Calculated properties

rev-vdW-DF2 run on Sn2S3Te (Pm), on the lattice of W2S3Te finished: calculated band gap = 0.0 eV